Computed values

DFT-HSE06 predicts that ordered Hg0.4Cd0.6Se0.2S0.8 (space group I-4m2, tetragonal) has a calculated band gap of 1.04 eV. HSEsol predicts that LaCu16Ga8Al7Te32 (space group P1, triclinic) (nonmagnetic calculation) has a calculated band gap of 1.49 eV. DFT-r2SCAN gives Pt2Cu3 (space group R-3m, rhombohedral) a calculated band gap of 0.00 eV. DFT-HSE06 predicts that W11TeO36 (space group P4mm) has a calculated band gap of 1.55 eV. r2SCAN+rVV10 gives Ba2O (space group P4/nmm) a calculated band gap of 0.00 eV. DFT-HSE06 predicts that Bi2Cr5O18 (space group P1, triclinic) has a calculated band gap of 2.88 eV. DFT-HSE06 predicts that LaMn2SiN (space group Cmcm) has a calculated band gap of 0.14 eV. DFT-HSE06 gives Ba2CaB2N4 (space group R-3m, rhombohedral) a calculated band gap of 3.30 eV. r2SCANh gives Mg11RuW12O48 (space group P2, monoclinic) a calculated band gap of 1.79 eV. DFT-PBEsol predicts that RbCu5Au4Ge4 (space group I4/mcm, tetragonal) has a calculated band gap of 0.00 eV. DFT-HSE06 predicts that 33R-SiC has a calculated band gap of 3.30 eV. Experimentally, it has a band gap of 3.0 eV (33R). DFT-HSE06 gives RbKO (space group F-43m, cubic) a calculated band gap of 2.87 eV.